{"compound": "non-crystalline Al2O3 carrying 7.2 OH per nm² of surface", "system": "intact adsorbed NH, adsorption density 0.90 nm⁻²", "method": "r²SCAN on r²SCAN+rVV10 geometries", "remark": "one small patch, and a learned potential made the glass; the surface is metastable, as it has a lower form; at best metastable, as a reacted form is lower; a bond of the surface opens", "ΔE_vac (adsorbate-covered minus adsorbate-free surface) [eV]": 0.19}
{"compound": "bulk crystalline HfF4", "space_group": "C2/c", "system": "etch reaction HfF4(s) + 2 HI(g) → HfF2I2(g) + 2 HF(g)", "method": "ωB97M-V//r²SCAN+rVV10", "remark": "only r2SCAN+rVV10 has a lab check's verdict", "overall energy of reaction per atom etched [eV]": 3.43}
{"compound": "non-crystalline HfO2 carrying 6.7 OH per nm² of surface", "system": "Cl atom (in Cl3Hf; bonded to Hf; one of 2 alike) of the adsorbed product of the step O-H* + HfCl4 → O-HfCl3* + HCl, adsorption density 0.84 nm⁻²", "method": "HSE06 ΔSCF on r²SCAN+rVV10 geometries", "remark": "its lab check passed, but had no case like this; one small patch, and a learned potential made the glass; the product may have lower forms", "binding energy Eb of the chlorine 2p3/2 level with respect to the vacuum level of the surface without adsorbates (calibrated to one measured line) [eV]": 203.17}
{"compound": "amorphous In-Ga-Zn oxide (In:Ga:Zn = 4:2:3)", "system": "H on metal at an O vacancy holding one H (charge +1)", "method": "HSE06 on r²SCAN geometries", "remark": "such values missed their lab check, which had only other elements; a learned potential made the glass; some sites include a lasting rearrangement of the glass", "mean abs(C_Q) for ²H over 18 sites [MHz]": 0.057, "²H C_Q magnitude (min. of 18 sites) [MHz]": 0.024, "largest ²H NMR quadrupolar coupling magnitude C_Q in a set of 18 sites [MHz]": 0.082, "1σ spread in the magnitude of C_Q(²H) across 18 sites [MHz]": 0.020, "size of the quadrupole coupling C_Q of ²H (mean over the 5 sites where it's bonded to 2 In) [MHz]": 0.047, "size of the quadrupole coupling C_Q of ²H (mean over the 4 sites where it's bonded to 1 In and 1 Ga) [MHz]": 0.072}
{"compound": "a rearranged form of amorphous SiO2 with OH, after adsorbing 5.5 HF per nm²", "system": "1.45 nm² cell", "method": "r²SCAN+rVV10", "remark": "a rebuilt layer, which a real surface needn't reach; one patch of a glass that a learned potential made", "initial-state mean Bader charge of the surface silicon atoms that go on to bond 1 added F [e]": 3.35, "final-state mean Bader charge of surface silicon bonded to 1 added F [e]": 3.36, "mean Si–O back-bond length before modification, for back bonds that stay intact, surface Si bonded to 1 of the added F [Å]": 1.629, "average length of the unbroken Si–O back bonds after surface modification, for surface Si atoms with 1 added F attached [Å]": 1.613}
{"compound": "the gas-phase ligand exchange Zn(CH3)2 + AlH3 → ZnH(CH3) + AlH2(CH3)", "method": "r²SCAN-D4//ωB97X-D3(BJ)", "remark": "not checked against measurements", "reaction enthalpy ΔHr (298 K) [kJ mol⁻¹]": -18.9}
{"compound": "θ-CuAl2", "space_group": "I4/mcm", "system": "Co on Al's site", "method": "DFT (PBEsol)", "remark": "not checked against measurements", "V_rel [Å3]": -8.6, "on-site magnetic moment of the solute [μB]": 0.0, "change in total magnetic moment due to the defect [μB]": 0.0, "rate of change of formation energy with (001) in-plane biaxial tensile strain [meV/%]": 16, "formation energy change per unit tensile strain under [100] uniaxial stress [meV/%]": 5}
{"compound": "interstitial H in amorphous In-Ga oxide (In:Ga = 2:1)", "system": "180-atom sample no. 5", "method": "HISS", "remark": "a learned potential made the glass; the activation energy is too high, to judge by measurements; the highest saddle's energy is only estimated", "long-range Em from the lowest-energy site in the +1 charge state [eV]": 1.33}
{"compound": "hydrogen-passivated silicon (110) surface", "system": "reaction PH3(g) + H* → PH2* + H2(g) (exchange with a surface group; the two bonds swap partners) at a surface Si atom, cell cross-section 1.25 nm² parallel to the surface", "method": "ωB97M-V//r²SCAN+rVV10", "remark": "not checked against measurements", "activation energy from the adsorbed state [eV]": 2.60, "transition-state energy relative to the separated reactants [eV]": 2.43, "reverse reaction barrier relative to the adsorbed product state [eV]": 2.57, "energetic span of the reaction path, desorption included (largest rise from any state to a later one) [eV]": 2.60}
{"compound": "Ru (0001), bare", "system": "reaction AlMe2(OiPr) → AlMe(OiPr)* + Me* (AlMe2(OiPr) = isopropoxodimethylaluminium) at a full inhibitor layer of aniline (bound by aniline → C6H6N* + ½ H2; 1.9 per nm²), 1.57 nm² supercell, gas pressure 10 Pa", "method": "transition-state theory on optB88-vdW//r²SCAN+rVV10", "remark": "not checked against measurements; the product can fall back, so it assumes a further step that takes 1 s; with estimated vibrations", "lg(r_net / s⁻¹) per site, competing pathways excluded, T = 150 °C": -6.8, "lg(r_net / s⁻¹) per site, competing pathways excluded, T = 250 °C": -5.5, "lg(r_net / s⁻¹) per site, competing pathways excluded, T = 350 °C": -5.1}
{"compound": "4H-SiC", "system": "pair made of a N substitutional on C and a vacancy on the Si sublattice, 4H polytype, charge 0, spin 3/2, on the hexagonal site of C and the quasi-cubic site of Si, about Cs symmetry, nucleus: N with 3 Si at 1.78 Å, part of the defect, 3.47 Å from the atom with the most spin", "method": "PBEsol on HSE06 geometries", "remark": "a state with opposed spins is lower; not HSE06's ground state", "¹⁴N isotropic hyperfine coupling constant [MHz]": 1.80, "axial part b of the ¹⁴N hyperfine interaction (A∥ = a_iso + 2b) [MHz]": 1.20, "¹⁴N quadrupole coupling constant e²qQ/h [MHz]": -1.77, "local spin population from Voronoi analysis [electrons]": 0.074}
{"compound": "ZnInGaO4", "space_group": "R3m", "system": "Au interstitial", "method": "r²SCAN with HSE06 band edges", "remark": "a further charge may be stable; a lower state may be missing", "minimum stable charge q_min [e]": 1}
{"compound": "gas-phase ion-pair formation e⁻ + AuMe(CNMe) → Au(CNMe)⁺ + CH3⁻ + e⁻", "system": "CNMe: methyl isocyanide", "method": "B2GP-PLYP-D3(BJ)//ωB97X-D3(BJ)", "remark": "not checked against measurements", "thermochemical threshold Eth(0 K) [eV]": 9.86}
{"compound": "the gas-phase dissociation LiCp → Li + Cp", "method": "ωB97M-V//ωB97X-D3(BJ)", "remark": "not checked against measurements", "bond dissociation energy at 0 K [eV]": 3.70}
{"compound": "CoSi2(111) without adsorbates, its outer trilayer consisting of one Co plane between two Si planes", "system": "C atom (bonded to 3 H and N; one of 3 alike) of intact adsorbed NMe3, adsorption density 0.91 nm⁻²", "method": "PBEsol ΔSCF on r²SCAN+rVV10 geometries", "remark": "not checked against measurements", "core-level C 1s binding-energy shift (relative to C bonded to 3 H and N in gaseous NMe3, after adding the adsorbate-free surface's work function) [eV]": -0.30}
{"compound": "elementary step *Al(acac)(CH3) → *Al(CH3) + *acac on Al3Sc(111) (Al/Sc-terminated)", "system": "acac: acetylacetonate", "method": "RPBE//rev-vdW-DF2", "remark": "DFT didn't follow the whole path", "energy barrier for the surface reaction from the adsorbed initial state [eV]": 0.54}